First-principles data

K2BiSbO4 (C2) | evGW0@PBEsol | calculated Eg: 3.13 eV